First-principles data

GGA-PBE gives NiSi2 (Fm-3m) a mean density of states in a window of roughly ±0.2 eV centred on E_F of 0.298 states/eV per atom and an average Fermi velocity of 6.909 10⁵ m/s.

MACE-MPA-0 (machine-learned potential) predicts that Zn₅HgS₅Te (P3m1) has a second-order elastic constant C44 of 14.18 GPa, a Poisson's ratio from the Hill-averaged bulk and shear moduli of 0.352, a longitudinal sound speed in the polycrystalline material of 4.093 km/s, an isotropic aggregate V_S of 1.956 km/s and an elastic Debye temperature θ_D of 232.8 K.

PBE0@PBE gives HgCd₅S₂Se₄ (P3m1) a calculated minimum direct band gap of 1.692 eV.

GGA-PBE gives δ′-niobium nitride (-1% uniaxial strain along [0001]) a lowest optical phonon frequency at Γ (imaginary shown as negative) of 166.1 cm⁻¹.